crystal & space group & system & theory & work function [eV] \\
\hline
Pd2AgSn2(11-20) & P3m1, trigonal & 6.7-Å-thick slab & PBEsol & 4.51 \\
VNbC2(1 1 0) & P4/mmm, tetragonal & 4.4-Å-thick slab & PBEsol & 3.72 \\
CoRhAl(11-20) & P3m1, trigonal & 5.4-Å-thick slab & PBEsol & 4.53 \\
Ti4CN(1 0 0) & I-4m2, tetragonal & 8.3-Å-thick slab & RPBE & 3.32 \\